Calculated properties

G0W0 with the Wannier-Mott model (from r²SCAN) predicts that CaPo (space group Fm-3m) (remark: with the binding by the Wannier-Mott model) has a lowest G₀W₀-BSE excitation energy at Q = 0 of 3.04 eV.
G0W0 with the Bethe-Salpeter equation (from r²SCAN) gives Rb7NbAs4 (space group Pmn21) a lowest G₀W₀-BSE excitation energy at Q = 0 of 1.61 eV and a theoretical exciton binding energy E_b accounted for in the optical band gap of 0.47 eV.